{"formula": "amorphous In-Ga-O with In:Ga = 3:1", "case": "O atom (bonded to 4 In; 3.55 Å from the defect) at an O vacancy (charge +2; the missing O was bonded to 3 In and 1 Ga; nearest metals In at 2.0 Å, In at 2.0 Å, Ga at 2.2 Å, In at 2.6 Å and Ga at 3.7 Å)", "xc": "HSE06 on r2SCAN geometries", "remark": "such values missed their lab check; a learned potential made the glass", "nuclear quadrupole coupling constant C_Q of ¹⁷O [MHz]": -3.56}